amorphous InGaZnO₄, O atom (bonded to 2 In and 1 Ga; 2.98 Å from the defect) at an O vacancy holding one H (charge +1; as H on metal; the missing O was bonded to 2 In and 1 Ga; nearest metals Ga at 1.8 Å, In at 2.2 Å, In at 3.0 Å, Ga at 3.7 Å and Ga at 3.7 Å) by DFT (r2SCAN) (remark: not checked against measurements; a learned potential made the glass; without the cell's charged background, about 0.2 eV higher per unit of positive charge; with the core hole its sign may differ) → initial-state contribution to the O 1s binding energy shift from the average over O atoms in the defect-free film 0.18 eV, defect-induced initial-state shift in the O 1s binding energy of the same atom 0.07 eV